crystal; space group; system; functional; remark; electron affinity [eV]
HgVO3 (mercury vanadium oxide); P-1, triclinic; nanosheet, 2 layers; N12-SX; -; 5.06
Al2O7Si2; -; (010)-oriented film, about 12 Å thick (on the ordered crystal's own axes), with Ga for the outermost Al; HSEsol; -; 2.85
ordered In0.4Ga0.6As0.2Sb0.8; R3m, rhombohedral; (11-20) slab, 8.8 Å film; r2SCAN+D3(BJ); -; 3.87
Pb4Se2SnTe3; C2/m, monoclinic; (010) slab, 8.9 Å film; GGA-PBEsol; -; 3.91
Mo2S5TeW; Cm, monoclinic; nanosheet, 2 layers; r²SCAN; doubtful; 3.71
YWN3 (yttrium tungsten nitride); C2/c, monoclinic; (001) slab, 8.7 Å film; HSE; -; 3.60
cotunnite Cl2Pb; -; (001) slab, 10.0 Å film; HSE; -; 4.01
CdS2SeZn2; R3m, rhombohedral; (11-20) slab, 3.9 Å film; LDA; -; 3.84
RbAgS3 (rubidium silver sulfide); C2/c, monoclinic; (001) slab, 14.0 Å film; LDA; -; 2.90
Bi3Ga2SbTe9; Cm, monoclinic; nanosheet, 2 layers; optB88-vdW; doubtful; 4.79
ordered PtS0.75Se1.25; -; nanosheet; HISS; doubtful; 3.99
Rb2NaRhBr6; -; (10-10) film, about 13 Å thick (on the ordered crystal's own axes), with Tl for the outermost Rb; GGA-PBEsol; -; 4.36
MgO4S; I4_1/amd, tetragonal; (110) slab, 11.6 Å film; GGA-PBEsol; -; 2.74
In5Cl3I2; C2/m; (010) surface, 7.2 Å film; GGA-PBEsol; doubtful: the cell's symmetry or starting geometry may have kept it from a lower structure; 4.09
CuIrS2 (copper iridium sulfide); P2_1/m, monoclinic; (010) slab, 12.5 Å film; vdW-DF2; -; 5.30
CuGeO3; -; nanosheet; optPBE-vdW; -; 6.23
BrNZn2; Pna2_1, orthorhombic; (100) slab, 9.3 Å film; GGA-PBEsol; -; 4.05
In2TiO3 (indium titanium oxide); Pnma, orthorhombic; (100) slab, 17.9 Å film; HLE17; -; 3.88
Se2Te; -; S at the Se position (S_Se) in a sheet, 1 in 24; r²SCAN; -; 5.15
ordered AlP0.5As0.5; -; (110)-oriented film, about 8 Å thick, with Sb for the outermost As; HISS+SOC; -; 4.16
MgPb2SSe2; Imm2, orthorhombic; (100) slab, 8.1 Å film; vdW-DF3-opt2; -; 3.55
4H-I2Pb; -; nanosheet, 4 layers; r2SCAN+D3(BJ); -; 3.76
LaAs2 (lanthanum arsenide); P2_1/c, monoclinic; (001) slab, 20.3 Å film; MS-B86bl; -; 3.12
HfSTe; P2_1/m, monoclinic; nanosheet, 1 layer; r2SCAN+D3(BJ); -; 4.83
CsBC2F8; P21/m; (010) surface, 7.5 Å film; r²SCAN; -; 0.78
SrO2 (strontium oxide); C2/c, monoclinic; (010) slab, 3.8 Å film; HISS; -; 1.42
Ba2INaO6; Fm-3m, cubic; (110) slab, 11.7 Å film; r²SCAN; -; 2.92
Mg3BN3; P4/mmm; (110) surface, 8.7 Å film; SCAN+rVV10; -; 3.07
Fr4RbBr5; Immm; (010) surface, 10.9 Å film; HISS; -; 1.35
Ba2GeNAs; P21/m; (010) surface, 8.4 Å film; HSE; -; 2.24
AlAsB2P2; C2, monoclinic; (100) slab, 15.4 Å film; r²SCAN; -; 4.29
Cu2Se3Si; Imm2, orthorhombic; (100) slab, 11.7 Å film; GGA-PBEsol; -; 4.74